DFT results

formula  space group  case  theory  refractive index at 234 nm on HSE06's bands  birefringence at 234 nm on HSE06's bands
ZnAlSbTe  No. 160  wavelength: 234  HSE  2.43  0.055